First-principles data

crystal & symmetry & functional & volume [Å³ per atom] \\
\hline
monoclinic SmLuO2(O2) & Cm, No. 8 & DFT (r2SCAN) & 13.0 \\
monoclinic ordered ZnHf0.5Ti0.5N2 & Pm, No. 6 & DFT (r2SCAN) & 11.4 \\
MgBeO2 & I-42d & DFT (r2SCAN) & 9.0 \\
rhombohedral Cu13Mg6Co3RhSb3O26 & R3, No. 146 & r2SCAN+U & 11.3 \\